compound	space group	case	lab value	method	remark	result
Ni$_2$Sc$_3$Zn$_9$	Immm	-	-	DFT-r2SCAN	-	density 6.53 g/cm³; energy above competing phases 34 meV/atom; cohesive energy 2.81 eV/atom; states at Fermi level 0.64 per eV per atom
Zr4CuGe	I422	-	-	DFT-r2SCAN	-	volume 19.6 Å³ per atom
Ga$_2$Mg$_2$Te$_5$	C2	temperature: 300, grain: 50	-	DFT-HSE06	-	lattice thermal conductivity along c at 300 K by the Boltzmann equation in HSE06 3.21 W/(m K); share of the lattice thermal conductivity in HSE06 at 300 K that is left in grains of 50 nm 41.6 %
AgAlMg$_2$Te$_4$	I$\bar{4}$2m	-	-	DFT-r2SCAN	-	energy of formation -0.74 eV per atom
LiHfPd	P4/nmm	-	-	Ziman's formula (on r2SCAN's electron-phonon coupling, with PBEsol's spin-orbit correction)	-	rise of the phonon-limited resistivity with temperature at 300 K in r2SCAN, with any correction for spin-orbit coupling 0.362 % per K
Li$_4$Mn$_3$O$_{16}$Ti$_5$	P1	-	-	r2SCAN+U	the magnetic order is undecided	net moment 0.18 μB per atom
Ba2La2O5	P21/c	(10-2) surface	-	DFT-r2SCAN	-	surface energy 0.82 J/m²
Mg2InPN4	Pmn21	-	-	TASK	-	calculated excess of the least direct gap over the band gap in TASK 0.00 eV
Hf$_3$NSn	Cmcm	-	-	DFT-r2SCAN	-	energy of formation -1.01 eV per atom
TiNb4Mo3	Pmmm	-	-	phonons alone in r2SCAN, at 300 K	-	mean free path of electrons at 300 K in r2SCAN, with any correction for spin-orbit coupling 5.1 nm; phonon-limited resistivity at 300 K 18.92 μΩ cm
GaLa$_2$N$_3$	C2/c	-	-	AMSET without the carriers' screening of phonons (r2SCAN's bands fitted to HSE06's, with spin-orbit coupling)	-	share of polar phonons in the pure crystal's scattering of electrons at 600 K 99 %; ratio of the best axis's peak power factor with electrons at 600 K by AMSET to the worst axis's at that doping 4.5; peak power factor with electrons at 600 K by AMSET along the best axis 9.7 μW/(cm K²); conductivity with 10¹⁹ electrons per cm³ at 600 K by AMSET 9 S/cm; mobility with 10¹⁹ electrons per cm³ at 600 K by AMSET 5 cm²/(V s)
Zn2GaO2N	P63mc	-	-	DFT-HSE06	-	complexity factor of the electrons in HSE06 1; electron mass in HSE06, in the lightest direction 0.22 mₑ; electron mass in HSE06, in the heaviest direction 0.25 mₑ; least vertical distance from the electrons' band to the next, near its edge, in HSE06 1.19 eV; assured complexity factor of the electrons in HSE06 1; assured density-of-states mass of the electrons in HSE06 0.23 mₑ
Ga$_2$SiTe	I$\bar{4}$2d	-	-	Boltzmann equation in r2SCAN	-	share of the lattice thermal conductivity that is tunnelling between modes at 300 K by the Boltzmann equation in r2SCAN 0.86 %; ratio of the best direction's lattice thermal conductivity to the worst's at 300 K by the Boltzmann equation in r2SCAN 1.12; lattice thermal conductivity in its worst direction at 300 K by the Boltzmann equation in r2SCAN 10.89 W/(m K); mean width of the phonons, as a share of their frequency, at 300 K by the Boltzmann equation in r2SCAN 0.58 %; mean lattice thermal conductivity at 300 K by the Boltzmann equation in r2SCAN 11.78 W/(m K)
Mg2SeS	Pna21	temperature: 300	-	Boltzmann equation in r2SCAN	-	mean lattice thermal conductivity at 300 K by the Boltzmann equation in r2SCAN 11.10 W/(m K); lattice thermal conductivity in its worst direction at 300 K by the Boltzmann equation in r2SCAN 10.56 W/(m K); ratio of the best direction's lattice thermal conductivity to the worst's at 300 K by the Boltzmann equation in r2SCAN 1.14; mean width of the phonons, as a share of their frequency, at 300 K by the Boltzmann equation in r2SCAN 0.79 %; share of the lattice thermal conductivity that is tunnelling between modes at 300 K by the Boltzmann equation in r2SCAN 1.36 %
Ca$_2$O$_6$SnTi	P2$_1$/c	-	-	DFT-HSE06	-	calculated least direct gap 4.96 eV; calculated band gap with spin-orbit coupling 4.84 eV
Sb$_3$Te$_2$ (01$\bar{1}$5) surface	R$\bar{3}$m	-	-	DFT-r2SCAN	-	surface energy 0.23 J/m²
L10 NiPt	P4/mmm	-	Pt0.5Ni0.5 (alloy, Fm-3m): formation enthalpy = -9.264 kJ/mol (298 K, solid solution, from solid Pt and Ni)	OFR2	-	energy of formation -0.10 eV per atom
N$_8$Si$_6$Sr	Imm2	temperature: 300	-	Boltzmann equation in PET-MAD, on a structure that the potential relaxed and DFT didn't	-	mean lattice thermal conductivity at 300 K by the Boltzmann equation in a learned potential 10.74 W/(m K); lattice thermal conductivity in its best direction at 300 K by the Boltzmann equation in a learned potential 13.23 W/(m K); lattice thermal conductivity in its worst direction at 300 K by the Boltzmann equation in a learned potential 7.08 W/(m K); ratio of the best direction's lattice thermal conductivity to the worst's at 300 K by the Boltzmann equation in a learned potential 1.87; mean lattice thermal conductivity with one isotope of each element at 300 K by the Boltzmann equation in a learned potential 10.93 W/(m K); mean width of the phonons, as a share of their frequency, at 300 K by the Boltzmann equation in a learned potential 1.32 %
BaNbS3	P63/mmc	(10-10) surface	-	DFT-r2SCAN	-	surface energy 0.28 J/m²
B$_3$FeMo$_4$ (001) surface	I4/mcm	-	-	DFT-r2SCAN	-	surface energy 3.20 J/m²
SrAg2	Imma	-	-	DFT-r2SCAN	-	shear modulus 19 GPa; Young's modulus 50 GPa
SrSbSe2F	P4/nmm	-	-	HSE06 with spin-orbit coupling	-	inversion energy by HSE06 (negative if inverted) 4.14 eV; band gap by HSE06 with spin-orbit coupling 0.07 eV; topological band gap by HSE06 0.00 eV
chalcopyrite LiInTe2	I-42d	-	-	DFT-r2SCAN	-	lattice thermal conductivity along a at 300 K by the Boltzmann equation in r2SCAN 4.63 W/(m K); lattice thermal conductivity along b at 300 K by the Boltzmann equation in r2SCAN 4.63 W/(m K); lattice thermal conductivity along c at 300 K by the Boltzmann equation in r2SCAN 6.37 W/(m K); free path beyond which half of the heat is carried at 300 K by the Boltzmann equation in r2SCAN 144.2 nm; mean lattice thermal conductivity with one isotope of each element at 300 K by the Boltzmann equation in r2SCAN 5.31 W/(m K); share of the heat-carrying phonons' scattering that is by four-phonon collisions at 300 K by the Boltzmann equation in r2SCAN 22.4 %
B$_2$Mo$_2$Zr	P4/mbm	spin-orbit: if heavy	-	DFT-r2SCAN	-	logarithmic mean energy of the phonons that couple 26.1 meV; product of λ and the phonons' mean square energy in r2SCAN, with any correction for spin-orbit coupling 316 meV²
neodymium gallate (NdGaO$_3$)	Pnma	-	-	DFT-r2SCAN	-	energy of formation -2.93 eV per atom
MgPb2Bi2	Cmc21	(021) surface	-	r2SCAN+rVV10	-	surface energy 0.43 J/m²
romarchite (tin monoxide)	-	-	density = 6.45 g/cm³ (tP4), cohesive energy = 837.1 kJ/mol (enthalpy of atomisation at 298.15 K)	r2SCAN+rVV10	-	density 6.52 g/cm³; energy above competing phases 39 meV/atom; cohesive energy 4.58 eV/atom; states at Fermi level 0.02 per eV per atom
Al4SiO8	C2/m	(20-1) surface	-	DFT-r2SCAN	-	ionization potential 8.50 eV
Bi$_2$MgMnO$_6$	P2$_1$/c	-	-	DFT-r2SCAN	-	net moment 0.00 μB per atom
ZrO2	C2/m	-	ZrO2 (phase not stated): band gap = 5.6 eV (nominal reported gap)	DFT-HSE06	-	calculated band gap 6.08 eV
(0001) hexagonal Pr2Ga2I surface	No. 194	-	-	r2SCAN+rVV10	-	surface energy 0.66 J/m²
antiperovskite Mg$_3$NSb	-	-	-	AMSET without the carriers' screening of phonons (r2SCAN's bands fitted to HSE06's, with spin-orbit coupling)	-	mobility of holes at 900 K by AMSET 20 cm²/(V s); peak power factor with holes at 900 K by AMSET 12.7 μW/(cm K²); Seebeck coefficient with 10¹⁹ holes per cm³ at 900 K by AMSET 381 μV/K; peak figure of merit with holes at 900 K for an assumed lattice 0.67; mobility of holes at 900 K by AMSET along the second-best axis 20 cm²/(V s); rate at which polar phonons scatter holes in the pure crystal at 900 K 187.4 per ps